Simulation summary

PBEsol+DMFT run on LaRh2Zn3 (space group P6/mmm) finished: largest long-lived d-shell local moment in the paramagnetic state = 0.042 μB, maximum equal-time d-shell moment = 1.071 μB, quasiparticle mass enhancement = 1.051
PBEsol+DMFT run on Ba2CaRuO6 (space group I4/m) (remark: not the ground state) finished: largest long-lived d-shell local moment in the paramagnetic state = 1.376 μB, maximum equal-time d-shell moment = 2.071 μB, quasiparticle mass enhancement = 2.143
PBEsol+DMFT run on Ti2NbIn (space group Fm-3m) finished: largest long-lived d-shell local moment in the paramagnetic state = 0.135 μB, maximum equal-time d-shell moment = 1.697 μB, quasiparticle mass enhancement = 1.176
PBEsol+DMFT run on RuW2N3 (space group Cm) finished: largest long-lived d-shell local moment in the paramagnetic state = 0.055 μB, maximum equal-time d-shell moment = 1.559 μB, quasiparticle mass enhancement = 1.071